Calculations on a surface Mo atom (bonded to 10 Mo, and to 2 C of the adsorbate; level with the adsorbate-free surface's top heavy atom; one of 2 alike) beside reacted C2H4 (split into C2H2 (on Mo) and 2 × H (on Mo)) on clean Mo(110) surface (coverage 0.89 per nm²) with r2SCAN ΔSCF on r2SCAN+rVV10 geometries (remark: other products may be lower) yield a Mo 3d5/2 core-level binding energy (CLBE, Fermi-level reference, aligned to one measured peak) of 227.74 eV, a ΔBE(Mo 3d5/2) vs. the substrate peak of -0.16 eV, a Mo 3d5/2 CLS in the initial-state approximation, relative to the substrate peak of -0.08 eV and a final-state component of the Mo 3d5/2 CLS (referenced to the substrate line) of -0.08 eV.